CaRh2Sn2 (space group Fmmm) by r2SCAN meta-GGA => near-Fermi-level density of states (DOS, window half-width ≈ 0.4 eV) 0.413 states/eV per atom, highest Γ-point phonon frequency of the simulation cell 233.9 cm⁻¹
Y3ZnCd2In6 intermetallic (space group C2/m, #12) by HSEsol+SOC => near-Fermi-level density of states (DOS, window half-width ≈ 0.4 eV) 0.291 states/eV per atom, energy relative to the composition-weighted average of YZnIn2 and YCdIn2 in their P4/mmm forms 2.716 meV per atom
Ti2TaNbCu8 intermetallic (space group C2/m, #12), biaxially strained by -1% in the (010) plane by r2SCAN+SOC => near-Fermi-level density of states (DOS, window half-width ≈ 0.4 eV) 0.427 states/eV per atom
delta-YH2 (space group Fm-3m, #225) by AM05 => near-Fermi-level density of states (DOS, window half-width ≈ 0.4 eV) 0.230 states/eV per atom
BaCa4Zn intermetallic (space group P4/mmm, #123) by HSE12s => near-Fermi-level density of states (DOS, window half-width ≈ 0.4 eV) 0.965 states/eV per atom
titanium tantalum vanadium carbide (Ti4TaV3C4) (space group R3m, #160) by r2SCAN meta-GGA => near-Fermi-level density of states (DOS, window half-width ≈ 0.4 eV) 0.748 states/eV per atom
yttrium lead germanide (Y4Pb7Ge) (space group Cm, #8) by optB88-vdW (remark: doubtful) => near-Fermi-level density of states (DOS, window half-width ≈ 0.4 eV) 0.571 states/eV per atom
Zr6Ta3Ir2Rh intermetallic (space group Cmmm, #65), biaxially strained by +0.75% in the (100) plane by optB88-vdW => near-Fermi-level density of states (DOS, window half-width ≈ 0.4 eV) 0.899 states/eV per atom
barium gold gallium germanide (BaAu2GaGe) (space group F222, #22) by r2SCAN+rVV10 => near-Fermi-level density of states (DOS, window half-width ≈ 0.4 eV) 0.437 states/eV per atom
tantalum nickel aluminum germanide (Ta2Ni4Al3Ge3) (space group I4/mmm, #139) by SCAN+rVV10 => near-Fermi-level density of states (DOS, window half-width ≈ 0.4 eV) 0.292 states/eV per atom, energy relative to the composition-weighted average of TaNi2Al3 and TaNi2Ge3 in their P4/mmm forms -50.70 meV per atom
Ge2SSe3 (space group C2/m) by BEEF-vdW => near-Fermi-level density of states (DOS, window half-width ≈ 0.4 eV) 0.254 states/eV per atom
magnesium copper cadmium selenide (MgCuCd2Se4) (space group I-42m, #121) by DFT (PBEsol) => near-Fermi-level density of states (DOS, window half-width ≈ 0.4 eV) 0.578 states/eV per atom, G_VRH 11.12 GPa, polycrystalline Young's modulus (Hill) 31.27 GPa, elastic stiffness constant C11 64.04 GPa, elastic stiffness constant C12 50.89 GPa, elastic stiffness constant C13 51.20 GPa